hafnium dioxide (Pca2$_1$), Sc-Si pair (Sc$_{Hf}$–Si$_{Hf}$), charge 0, spin 1/2, about C1 symmetry, nucleus: O with 1 Si at 1.86 Å and 2 Hf at 2.09 to 2.21 Å, 2.28 Å from the atom with the most spin by HSE (remark: a lower, rearranged state exists; the electron may be partly the host's own) -> N$_p$↑ − N$_p$↓ in the atom's PAW sphere 0.153 electrons
theta-aluminium oxide (C2/m), N-H pair (N$_{O}$–H$_{i}$), charge +1, spin 1/2, on the O site with 3 Al at a mean 1.79 Å, about C1 symmetry, nucleus: N with 3 Al at 1.82 to 1.91 Å, part of the defect and with the most spin by HSE (remark: this charge is never the stable one) -> N$_p$↑ − N$_p$↓ in the atom's PAW sphere 0.545 electrons
2H-aluminum nitride, Hf-Sc pair (Hf$_{Al}$–Sc$_{Al}$), charge -1, spin 1, about Cs symmetry, nucleus: N with 3 Al at 1.86 to 1.87 Å, 1 Sc at 2.13 Å and 1 Hf at 2.79 Å, 2.79 Å from the atom with the most spin by HSE -> N$_p$↑ − N$_p$↓ in the atom's PAW sphere 0.009 electrons